crystal & space group & theory & calculated min. direct gap [eV] \\
\hline
Cu2CrSe4 & P-42m & HSE12 & 1.223 \\